With r2SCAN, we obtain for the Mg-Zn-Ga compound Mg3Zn4Ga2 [#12] an ωp of 6.59 eV, a Fermi-surface rms average of vF of 10.2 ×10⁵ m/s, a λ × ρ0 of 12.4 ×10⁻¹⁶ Ω m², a minimum plasma frequency of 5.78 eV, a ħω_p (max) of 7.46 eV and a product of bulk resistivity and mean free path (ρ0λ) along the optimal axis of 10.3 ×10⁻¹⁶ Ω m².

With r2SCAN, we obtain for the Ti-Nb-Zn compound Ti2NbZn [#123] an ωp of 3.23 eV, a Fermi-surface rms average of vF of 3.04 ×10⁵ m/s, a λ × ρ0 of 15.6 ×10⁻¹⁶ Ω m², a minimum plasma frequency of 1.75 eV, a ħω_p (max) of 3.76 eV and a product of bulk resistivity and mean free path (ρ0λ) along the optimal axis of 11.6 ×10⁻¹⁶ Ω m².

Calculations on Zr3BSe2 [Fddd] with r2SCAN yield an ωp of 1.47 eV, a Fermi-surface rms average of vF of 2.43 ×10⁵ m/s, a λ × ρ0 of 63.5 ×10⁻¹⁶ Ω m², a minimum plasma frequency of 1.04 eV, a ħω_p (max) of 1.83 eV and a product of bulk resistivity and mean free path (ρ0λ) along the optimal axis of 48.8 ×10⁻¹⁶ Ω m².

Calculations on the Y-Ti-Pd-Ga compound Y2TiPd3Ga4 [#115] with r2SCAN yield an ωp of 3.98 eV, a Fermi-surface rms average of vF of 4.26 ×10⁵ m/s, a λ × ρ0 of 14.3 ×10⁻¹⁶ Ω m², a minimum plasma frequency of 2.87 eV, a ħω_p (max) of 4.43 eV and a product of bulk resistivity and mean free path (ρ0λ) along the optimal axis of 12.1 ×10⁻¹⁶ Ω m².

Calculations on Mg2Ni3Si (magnesium nickel silicide) [#194] with r2SCAN yield an ωp of 3.67 eV, a Fermi-surface rms average of vF of 4.04 ×10⁵ m/s, a λ × ρ0 of 16.7 ×10⁻¹⁶ Ω m², a minimum plasma frequency of 2.98 eV, a ħω_p (max) of 4.76 eV and a product of bulk resistivity and mean free path (ρ0λ) along the optimal axis of 10.2 ×10⁻¹⁶ Ω m².

Calculations on Au3ZnSb2 (gold zinc antimonide) [#139] with r2SCAN yield an ωp of 7.97 eV, a Fermi-surface rms average of vF of 11.4 ×10⁵ m/s, a λ × ρ0 of 9.28 ×10⁻¹⁶ Ω m², a minimum plasma frequency of 7.89 eV, a ħω_p (max) of 8.01 eV and a product of bulk resistivity and mean free path (ρ0λ) along the optimal axis of 8.90 ×10⁻¹⁶ Ω m².

With r2SCAN, we obtain for the Co-Ru-Al compound CoRuAl2 [#123] an ωp of 4.76 eV, a Fermi-surface rms average of vF of 4.69 ×10⁵ m/s, a λ × ρ0 of 11.5 ×10⁻¹⁶ Ω m², a minimum plasma frequency of 4.23 eV, a ħω_p (max) of 5.00 eV and a product of bulk resistivity and mean free path (ρ0λ) along the optimal axis of 10.4 ×10⁻¹⁶ Ω m².

With r2SCAN+rVV10, we obtain for the La-Pd-Bi compound La2Pd2Bi [#127] an ωp of 3.22 eV, a Fermi-surface rms average of vF of 3.80 ×10⁵ m/s, a λ × ρ0 of 19.4 ×10⁻¹⁶ Ω m², a minimum plasma frequency of 2.88 eV, a ħω_p (max) of 3.38 eV and a product of bulk resistivity and mean free path (ρ0λ) along the optimal axis of 16.9 ×10⁻¹⁶ Ω m².